Computed values

With HSE06-D3(BJ)//r²SCAN+rVV10, we obtain for the reaction EtSH → SEt* + H* (by S-H scission; EtSH = ethanethiol) on a-Al₂O₃ (7.2 OH/nm²) (supercell area of 1.11 nm²) (remark: not checked against measurements; one patch of a glass that a learned potential made; the slab has a lower form) a reaction energy to the adsorbed products, relative to the separated reactants of -0.35 eV.